DFT results

Y-substituted wurtzite ZnO (cation-site fraction 4.17%) with compensating cation vacancies (cation-site fraction 2.08%) (cell and ions relaxed to zero stress, one Zn45Y2O48 SQS cell, single ferroelectric domain) was studied in r2SCAN+rVV10 (remark: not checked against measurements), where its stiffness matrix element C11 equals 190 GPa, its stiffness matrix element C12 equals 119 GPa, its stiffness matrix element C13 equals 106 GPa, its stiffness matrix element C33 equals 209 GPa and its stiffness matrix element C44 equals 35 GPa. Within DFT (LDA), polar orthorhombic (Pca21) Hf0.5Zr0.5O2 with Al on 6.25% of the cation sites and F on 3.12% of the anion sites (at zero stress, single quasirandom Hf15Zr15Al2O62F2 supercell without domain walls, tensor axes: 1 long axis, 3 along P (P = 0 in fluorite)) (remark: not checked against measurements) is found to have a stiffness matrix element C11 of 372 GPa, a stiffness matrix element C22 of 393 GPa, a stiffness matrix element C33 of 387 GPa, a stiffness matrix element C23 of 136 GPa, a stiffness matrix element C13 of 116 GPa and a stiffness matrix element C12 of 148 GPa.